eta-trimanganese dinitride, (110) facet, 4.0 Å thick film; DFT (r2SCAN) (remark: not the ground state); mean nearest-neighbour (NN) spacing 1.991 Å; slab thickness between the outermost nuclei 2.236 Å; shortest interatomic distance 1.949 Å
Cu3N [Pm-3m], Hg substituting for Cu, 1 in 24; hybrid DFT (HSE06); calculated gap between the highest occupied and lowest unoccupied levels 0.000 eV
Cu2Y3Mg4 [C2/m], (100) facet, 7.7 Å thick film; DFT-PBEsol (remark: doubtful); DOS within ~0.2 eV of E_F 0.945 states/eV per atom
ZrNH [F-43m]; DFT (r2SCAN); a-axis lattice constant 5.006 Å
InSc5YN7 [Cm], neutral N vacancy (site 7 of 7), 28-atom supercell, referenced to the pure elements; PET-OMat-S (machine-learned potential); defect formation enthalpy ΔH_f 3.67 eV
GaPt6Cr [P4/mmm], Sn incorporated on the Ga sublattice, 1/4 substitution; DFT-PBEsol; substitution energy E_sub 0.39 eV
AlCo5MoTa [Amm2], neutral H interstitial, supercell size: 32 atoms; BEEF-vdW; electron spin polarization in an energy window around E_F 0.29 %; net μ_spin per cell 2.399 μ_B; maximum local spin moment 0.471 μ_B
Ni5Pt3Si4 [I-42m]; r²SCAN+rVV10; DOS within ~0.4 eV of E_F 0.416 states/eV per atom; mixing energy relative to Pt2Si and Ni2Si in the I4/mmm structure -26.13 meV per atom
PbSn3Ni8Yb4 [P4/mmm]; PET-OMat-S (machine-learned potential); atomic volume 17.1 Å^3/atom
TiCu3 [Pmmn], (100) surface, 4.3 Å film; DFT-PBEsol; surface energy σ 1.85 J m⁻²
HgCuAgGeTe4 [I-4], In incorporated on the Ge sublattice, 1/4 substitution; optPBE-vdW; substitution energy E_sub -0.52 eV
Al2LaC2 [P-3m1]; DFT-PBEsol; elastic stiffness constant C33 283.5 GPa; elastic stiffness constant C44 137.1 GPa; Voigt-Reuss-Hill Poisson ratio ν_VRH 0.180; speed of sound (longitudinal, polycrystalline) 7.566 km s⁻¹; polycrystalline shear wave velocity 4.728 km s⁻¹; Debye temperature (elastic) 646.8 K
YHfSb [P4/nmm]; PET-OMat-S (machine-learned potential); atomic volume 25.2 Å^3/atom
Nb2Ta6Ti [P-3m1], Hf incorporated on the Nb sublattice, 1/8 substitution; DFT-PBEsol; substitution energy E_sub 0.39 eV
PbHgO3 [R-3], (11-20) facet, 5.8 Å thick film; DFT-PBEsol; E_vac − E_CBM 6.12 eV
TiTaW4 [Cmmm], (100) surface, 4.5 Å film; hybrid DFT (HSE06); E_vac − E_F 4.70 eV